DFT results

Compound; Symmetry; Theory; Density [g/cm³]; Energy above competing phases [meV/atom]; Cohesive energy [eV/atom]
Ga4Sb4TeZn; R3m; r2SCAN+rVV10; 5.60; 13; 3.01